Crystal	Symmetry	Functional	Remark	Result
MgLa2NbO6	R-3	mBEEF	doubtful: a missing or small moment may come from starting with too little spin, or none	density of states N(E) averaged over approximately E_F ± 0.2 eV 0.446 states/eV per atom
orthorhombic PtGeO	Pca2_1, #29	HSE	-	calculated direct gap E_g,dir 2.083 eV
monoclinic Fe2CoPd3	P2/m, #10	EAM (force field)	-	lowest ω_opt(Γ) (< 0 if imaginary) 72.43 cm^-1
Mg5Ag6Cd	Immm	MS0	doubtful: it includes the strain energy of another functional's geometry	ΔH_f -0.29 eV/atom